We ran the Bethe-Salpeter equation (on r²SCAN's bands) on BaNiO2 (Cmcm) and found that its lowest singlet exciton binding energy from the Bethe–Salpeter equation is 0.723 eV, its E(first bright exciton) − E(S_1) is 651 meV, its first bright exciton's total oscillator strength is 0.64 per nm³ and its energy of the lowest singlet exciton relative to the lowest triplet is 635.2 meV.
We ran the Bethe-Salpeter equation (on r²SCAN's bands) on scheelite-type calcium selenate and found that its lowest singlet exciton binding energy from the Bethe–Salpeter equation is 1.475 eV, its E(first bright exciton) − E(S_1) is 145 meV, its first bright exciton's total oscillator strength is 0.33 per nm³, its lowest bright exciton oscillator strength for optimally polarised light is 0.5 per nm³ and its energy of the lowest singlet exciton relative to the lowest triplet is 529.6 meV.
We ran the Bethe-Salpeter equation (on r²SCAN's bands) on K4H3(OH) (R3m) and found that its lowest singlet exciton binding energy from the Bethe–Salpeter equation is 1.055 eV, its E(first bright exciton) − E(S_1) is 0.000 meV, its first bright exciton's total oscillator strength is 4.04 per nm³, its lowest bright exciton oscillator strength for optimally polarised light is 6.1 per nm³ and its energy of the lowest singlet exciton relative to the lowest triplet is 472.4 meV.
When InRhCl6 (P312) is calculated with the Bethe-Salpeter equation (on r²SCAN's bands), the lowest singlet exciton binding energy from the Bethe–Salpeter equation is 1.896 eV, the energy difference ΔE between the lowest bright exciton and the lowest singlet state is 1476 meV, the first bright exciton's total oscillator strength is 0.25 per nm³, the lowest bright exciton oscillator strength for optimally polarised light is 0.4 per nm³ and the energy of the lowest singlet exciton relative to the lowest triplet is 411.9 meV.
We ran the Bethe-Salpeter equation (on r²SCAN's bands) on cesium tetrachloromercurate (Cs2HgCl4) (Pnma) and found that its lowest singlet exciton binding energy from the Bethe–Salpeter equation is 1.241 eV, its E(first bright exciton) − E(S_1) is 0.000 meV, its energy spacing from the lowest singlet exciton (S_1) to the first nondark one is 0.000 meV, its first bright exciton's total oscillator strength is 0.67 per nm³, its lowest bright exciton oscillator strength for optimally polarised light is 2.0 per nm³ and its energy of the lowest singlet exciton relative to the lowest triplet is 644.6 meV.
When Rb2ZrSF4 (Immm) is calculated with the Bethe-Salpeter equation (on r²SCAN's bands), the lowest singlet exciton binding energy from the Bethe–Salpeter equation is 1.876 eV, the E(first bright exciton) − E(S_1) is 408 meV, the energy spacing from the lowest singlet exciton (S_1) to the first nondark one is 408 meV, the first bright exciton's total oscillator strength is 3.19 per nm³, the lowest bright exciton oscillator strength for optimally polarised light is 9.6 per nm³ and the energy of the lowest singlet exciton relative to the lowest triplet is 49.9 meV.
When tetragonal silicon disulfide (I-42d) is calculated with the Bethe-Salpeter equation (on r²SCAN's bands), the lowest singlet exciton binding energy from the Bethe–Salpeter equation is 0.191 eV and the energy of the lowest singlet exciton relative to the lowest triplet is 34.5 meV.
We ran the Bethe-Salpeter equation (on r²SCAN's bands) on lithium tetrachlorogallate (LiGaCl4) (I-4) (gap: G0W0) and found that its lowest singlet exciton binding energy from the Bethe–Salpeter equation is 1.844 eV, its E(first bright exciton) − E(S_1) is 0.000 meV, its energy spacing from the lowest singlet exciton (S_1) to the first nondark one is 0.000 meV, its first bright exciton's total oscillator strength is 0.22 per nm³, its lowest bright exciton oscillator strength for optimally polarised light is 0.3 per nm³ and its energy of the lowest singlet exciton relative to the lowest triplet is 397.9 meV.
When Cs2Ti2O5 (P-43m) (gap: G0W0) is calculated with the Bethe-Salpeter equation (on r²SCAN's bands), the lowest singlet exciton binding energy from the Bethe–Salpeter equation is 2.231 eV, the E(first bright exciton) − E(S_1) is 624 meV, the energy spacing from the lowest singlet exciton (S_1) to the first nondark one is 624 meV, the first bright exciton's total oscillator strength is 0.36 per nm³ and the lowest bright exciton oscillator strength for optimally polarised light is 0.4 per nm³.
We ran the Bethe-Salpeter equation (on r²SCAN's bands) on mercury(II) metavanadate (HgV2O6) (C2/m) and found that its lowest singlet exciton binding energy from the Bethe–Salpeter equation is 0.441 eV, its E(first bright exciton) − E(S_1) is 100 meV, its first bright exciton's total oscillator strength is 0.27 per nm³ and its energy of the lowest singlet exciton relative to the lowest triplet is 227.8 meV.
When GaOF (Pmn21) is calculated with the Bethe-Salpeter equation (on r²SCAN's bands), the lowest singlet exciton binding energy from the Bethe–Salpeter equation is 0.403 eV, the E(first bright exciton) − E(S_1) is 0.000 meV, the first bright exciton's total oscillator strength is 0.21 per nm³ and the lowest bright exciton oscillator strength for optimally polarised light is 0.6 per nm³.
We ran the Bethe-Salpeter equation (on r²SCAN's bands) on bismuth thiophosphate (BiPS4) (P-1) and found that its lowest singlet exciton binding energy from the Bethe–Salpeter equation is 0.272 eV and its E(first bright exciton) − E(S_1) is 144 meV.
When NaLi3S2 (Pmc21) is calculated with the Bethe-Salpeter equation (on r²SCAN's bands), the lowest singlet exciton binding energy from the Bethe–Salpeter equation is 0.396 eV and the energy spacing from the lowest singlet exciton (S_1) to the first nondark one is 0.000 meV.
When K2Al2Sb2O7 (P-3m1) (gap: G0W0) is calculated with the Bethe-Salpeter equation (on r²SCAN's bands), the lowest singlet exciton binding energy from the Bethe–Salpeter equation is 1.085 eV, the E(first bright exciton) − E(S_1) is 0.000 meV, the first bright exciton's total oscillator strength is 4.75 per nm³, the lowest bright exciton oscillator strength for optimally polarised light is 7.1 per nm³ and the energy of the lowest singlet exciton relative to the lowest triplet is 759.3 meV.
We ran the Bethe-Salpeter equation (on r²SCAN's bands) on cotunnite-type stannous chloride (Pnma) and found that its lowest singlet exciton binding energy from the Bethe–Salpeter equation is 0.519 eV, its E(first bright exciton) − E(S_1) is 106 meV, its first bright exciton's total oscillator strength is 1.24 per nm³ and its energy of the lowest singlet exciton relative to the lowest triplet is 395.6 meV.
When K3RhH6F12 (R-3) is calculated with the Bethe-Salpeter equation (on r²SCAN's bands), the lowest singlet exciton binding energy from the Bethe–Salpeter equation is 5.144 eV, the energy spacing from the lowest singlet exciton (S_1) to the first nondark one is 4178 meV and the energy of the lowest singlet exciton relative to the lowest triplet is 607.4 meV.
When Na3VO3S (R3c) (gap: G0W0) is calculated with the Bethe-Salpeter equation (on r²SCAN's bands), the lowest singlet exciton binding energy from the Bethe–Salpeter equation is 2.234 eV, the energy difference ΔE between the lowest bright exciton and the lowest singlet state is 385 meV, the first bright exciton's total oscillator strength is 1.07 per nm³, the lowest bright exciton oscillator strength for optimally polarised light is 3.2 per nm³ and the energy of the lowest singlet exciton relative to the lowest triplet is 298.3 meV.
We ran the Bethe-Salpeter equation (on r²SCAN's bands) on NaLiTiSe3 (Cm) and found that its lowest singlet exciton binding energy from the Bethe–Salpeter equation is 0.433 eV, its E(first bright exciton) − E(S_1) is 0.000 meV, its energy spacing from the lowest singlet exciton (S_1) to the first nondark one is 0.000 meV and its energy of the lowest singlet exciton relative to the lowest triplet is 57.5 meV.
We ran the Bethe-Salpeter equation (on r²SCAN's bands) on alpha-uranium(VI) oxide (P-3m1) and found that its lowest singlet exciton binding energy from the Bethe–Salpeter equation is 0.283 eV, its E(first bright exciton) − E(S_1) is 19 meV, its first bright exciton's total oscillator strength is 3.46 per nm³, its lowest bright exciton oscillator strength for optimally polarised light is 5.2 per nm³ and its energy of the lowest singlet exciton relative to the lowest triplet is 22.8 meV.
When CsCuF4 (I4/mcm) is calculated with the Bethe-Salpeter equation (on r²SCAN's bands), the lowest singlet exciton binding energy from the Bethe–Salpeter equation is 0.859 eV, the E(first bright exciton) − E(S_1) is 259 meV, the energy spacing from the lowest singlet exciton (S_1) to the first nondark one is 259 meV, the first bright exciton's total oscillator strength is 4.42 per nm³, the lowest bright exciton oscillator strength for optimally polarised light is 6.6 per nm³ and the energy of the lowest singlet exciton relative to the lowest triplet is 701.3 meV.
We ran the Bethe-Salpeter equation (on r²SCAN's bands) on Y2O2(O2) (P21/c) (gap: G0W0) and found that its lowest singlet exciton binding energy from the Bethe–Salpeter equation is 1.977 eV, its E(first bright exciton) − E(S_1) is 20 meV, its energy spacing from the lowest singlet exciton (S_1) to the first nondark one is 0.000 meV, its first bright exciton's total oscillator strength is 0.10 per nm³, its lowest bright exciton oscillator strength for optimally polarised light is 0.3 per nm³ and its energy of the lowest singlet exciton relative to the lowest triplet is 1027.1 meV.
When YSbI6 (P312) is calculated with the Bethe-Salpeter equation (on r²SCAN's bands), the lowest singlet exciton binding energy from the Bethe–Salpeter equation is 0.385 eV, the E(first bright exciton) − E(S_1) is 0.000 meV, the first bright exciton's total oscillator strength is 3.86 per nm³, the lowest bright exciton oscillator strength for optimally polarised light is 5.8 per nm³ and the energy of the lowest singlet exciton relative to the lowest triplet is 439.2 meV.
When CuNbCl6 (R3) is calculated with the Bethe-Salpeter equation (on r²SCAN's bands), the lowest singlet exciton binding energy from the Bethe–Salpeter equation is 0.626 eV, the E(first bright exciton) − E(S_1) is 0.000 meV, the first bright exciton's total oscillator strength is 1.08 per nm³ and the energy of the lowest singlet exciton relative to the lowest triplet is 42.9 meV.
When CsHg2ScCl6 (C2/m) is calculated with the Bethe-Salpeter equation (on r²SCAN's bands), the lowest singlet exciton binding energy from the Bethe–Salpeter equation is 0.522 eV, the E(first bright exciton) − E(S_1) is 0.000 meV, the first bright exciton's total oscillator strength is 2.11 per nm³, the lowest bright exciton oscillator strength for optimally polarised light is 6.3 per nm³ and the energy of the lowest singlet exciton relative to the lowest triplet is 585.5 meV.